We ran PBEsol on Sn₆Si₅Ge in Cm, monoclinic (remark: doubtful: it relaxed to a cell whose proportions differ from the given one's by over 8%) and found that its direction-averaged hole mass m_h (harmonic mean) is 0.064 m_0, its arithmetic mean of the Voigt and Reuss shear moduli is 37.30 GPa, its modulus of elasticity (Hill average) is 92.79 GPa, its ω_max(Γ) of the simulation cell is 456.4 cm-1, its excess enthalpy over a mechanical mixture of Imm2 SnGe and Imm2 SnSi is 6.240 meV atom⁻¹ and its Poisson's ratio (Voigt–Reuss–Hill average) is 0.244.

When MgHg₃S₃Se in R3m, rhombohedral is calculated with r²SCAN50+SOC, the calculated minimum direct band gap is 2.605 eV.

When the Fe-Al-Ni compound Fe₃AlNi₂ in P3m1, trigonal is calculated with PBEsol+SOC, the density of states within about 0.2 eV of the Fermi energy is 1.038 states/eV per atom, the largest local spin magnetic moment μ_spin is 2.588 μ_B and the max. abs. orbital moment on a single atom is 0.094 μ_B.

When Cu2CdSiS2Te2 in C2 (-1% uniaxial strain along [001]) is calculated with r²SCAN+D3(BJ)-ATM, the calculated minimum direct band gap is 1.056 eV.

When BaBe₂PAs in I4mm, tetragonal is calculated with PBEsol, the heat of formation is -0.70 eV/atom.

We ran SevenNet-0+D3(BJ) (machine-learned potential) on Li2SiF6 in P-31m and found that its arithmetic mean of the Voigt and Reuss shear moduli is 49.19 GPa, its modulus of elasticity (Hill average) is 118.3 GPa, its elastic stiffness c11 is 122.7 GPa, its elastic stiffness c12 is 31.59 GPa, its elastic stiffness c13 is 33.48 GPa and its elastic stiffness c33 is 157.2 GPa.

We ran OFR2 on SrCaLaTaO₆ in Cm, monoclinic and found that its calculated band gap is 3.70 eV.

We ran PBEsol+DMFT on the palladium silver oxide PdAgO₂ in P2/m, monoclinic and found that its largest long-lived d-shell local moment in the paramagnetic state is 0.000 μ_B and its largest instantaneous d-shell moment m_inst is 1.127 μ_B.

When the potassium lithium magnesium oxide KLiMg₃O₄ in Cm, monoclinic is calculated with BEEF-vdW, the volume per atom is 12.9 Å³ per atom.

When C9Si in R3m is calculated with r2SCAN, the density is 3.447 g/cm³, the mean distance to the closest neighbouring atom is 1.560 angstrom, the unit-cell parameter a is 2.638 angstrom, the cell parameter along the c axis is 32.64 angstrom and the avg. NN distance at the C site (4 neighbors) is 1.608 angstrom.

When Ga₉NAs₈ in P31m, trigonal (under biaxial strain of +2.4% in the (101̄0) plane) is calculated with PET-MAD-S 1.6+D3(BJ) (machine-learned potential), the E_strained − E_unstrained is 11.38 meV atom⁻¹ and the avg. in-plane stress (+ = tension) is 3.538 GPa.

When the niobium nickel germanide NbNiGe in I4/mmm, tetragonal is calculated with MACE-MPA-0 (machine-learned potential), the bulk modulus B_0 is 187 GPa.

When the Mg-Zr-Zn compound MgZrZn₂ in P4/mmm, tetragonal is calculated with sX-LDA, the calculated band gap is 0.00 eV.

We ran MACE-MPA-0 (machine-learned potential) on the platinum telluride PtTe₂ in I4/mmm, tetragonal (remark: doubtful: it includes the strain energy of another functional's geometry) and found that its heat of formation is 0.10 eV/atom. Experiment gives PtTe2 (P-3m1) a formation enthalpy of -14 kcal/mol (298 K).

We ran PBEsol on Cu2SnTe3 in Imm2 (+2% biaxial strain in the (010) plane) and found that its calculated band gap is 0.00 eV.

When the lanthanum copper phosphide LaCuP₂ in I4̄m2, tetragonal (at the lattice parameters of YCuP₂) is calculated with r²SCAN-L, the density of states within about 0.2 eV of the Fermi energy is 0.217 states/eV per atom and the average Fermi velocity is 4.219 10⁵ m/s.

When ordered ZnGa₀.₅Al₀.₅ in C2/m, monoclinic (under 16 GPa) is calculated with r2SCAN, the lowest Γ-point phonon frequency excluding acoustic modes (imaginary reported as negative) is 98.22 cm-1.

We ran HISS+SOC on SrPbZnO₂ICl in Cm, monoclinic and found that its calculated band gap is 3.46 eV.

We ran r2SCAN on A15 Mo3Pt in Pm-3n and found that its density of states within about 0.4 eV of the Fermi energy is 0.991 states/eV per atom.

When the chromium carbide CrC₄ in Pnnm, orthorhombic (at the lattice parameters of CrB₄) is calculated with PBEsol, the mean distance to the closest neighbouring atom is 1.489 angstrom and the average distance from the C site to its first coordination shell is 1.893 angstrom.

When Sr2SiAl7 in P-4m2 is calculated with PBEsol (remark: doubtful), the ρ_ph(300 K) along c is 145.6 μΩ-cm.

When the rubidium iridium sulfide RbIrS₂ in P3̄m1, trigonal is calculated with PET-MAD-S 1.6 (machine-learned potential) (remark: without LO-TO splitting), the highest phonon wavenumber at q = 0 (without LO–TO splitting) is 325 cm-1.

We ran HSE06 on the francium yttrium selenide FrYSe₂ in R3̄m, rhombohedral ([112̄0] axis strained by +1.6%, remaining dimensions unchanged) and found that its calculated band gap is 2.68 eV.

We ran r²SCAN0 on NaTlS in P3m1 and found that its calculated band gap is 3.22 eV.

We ran HSE06 on LiSb3O4Cl2 in Amm2 (+2% biaxial strain in the (100) plane) and found that its calculated minimum direct band gap is 3.427 eV, its E_strained − E_unstrained is 4.964 meV atom⁻¹ and its avg. in-plane stress (+ = tension) is 2.263 GPa.

We ran r2SCAN on In₂Al₄P₃Sb₃ in P3m1, trigonal (under biaxial strain of -1% in the (112̄0) plane) (remark: doubtful: the gap is so narrow that the bands may be crossed or inverted) and found that its calculated minimum direct band gap is 0.046 eV.

We ran HSE06 on the Cr-Mo-Co-Zn compound CrMo₂Co₆Zn₃ in Cmmm, orthorhombic and found that its calculated band gap is 0.00 eV.

When B-Ta₂O₅ (under 6 GPa) is calculated with PBEsol (remark: without LO-TO splitting), the highest phonon wavenumber at q = 0 (without LO–TO splitting) is 957 cm-1.

We ran PBEsol on AlBAsSb in Pmm2, orthorhombic (under biaxial strain of -0.5% in the (001) plane) and found that its lowest Γ-point phonon frequency excluding acoustic modes (imaginary reported as negative) is 64.84 cm-1, its average κ_L at room temperature is 40.78 W/(m K) and its Tr(κ_L)/3 at room temperature with zero isotopic mass variance is 41.86 W/(m K).

We ran optB86b-vdW on the potassium actinium lead selenide KAcPb₂Se₄ in I4/mmm, tetragonal and found that its heat of formation is -1.19 eV/atom.

When Bi2O2Se in I4/mmm is calculated with r2SCAN, the bulk modulus B_0 is 87 GPa.

When CoCN₂ in P6₃/mmc, hexagonal (under biaxial strain of -1% in the (0001) plane) is calculated with optB86b-vdW, the volume per atom is 8.6 Å³ per atom.